DFT results

Within ωB97X-D3(BJ), gaseous LaCp2(SH)⁻ (doublet, anion of: bis(cyclopentadienyl)(sulfanyl)lanthanum) is found to have a net Hirshfeld charge on the La atom of 0.25 e, a least positive Hirshfeld charge on one cyclopentadienyl ligand of -0.43 e, a most positive Hirshfeld charge on one cyclopentadienyl ligand of -0.41 e, a Hirshfeld partial charge of the hydrosulfido ligand of -0.41 e, an unpaired spin population on lanthanum from Hirshfeld analysis of 0.77 and a lowest Hirshfeld spin population on one cyclopentadienyl ligand of 0.10.
gaseous LaCl3(py) (name: trichloro(pyridine)lanthanum) was studied in ωB97X-D3(BJ), where its net Hirshfeld charge on the La atom equals 0.75 e, its min. signed Hirshfeld charge on one Cl atom equals -0.36 e, its most positive Hirshfeld charge on a single Cl atom equals -0.35 e and its Hirshfeld charge on the pyridine ligand equals 0.31 e.